dicadmium stannate(010) surface [Pbam], 14.9-Å-thick slab / LDA / E_vac − E_VBM: 6.25 eV
As1 P1 [C2], freestanding sheet, 2-layer stack / PBE+D3(BJ) / E_vac − E_VBM: 4.38 eV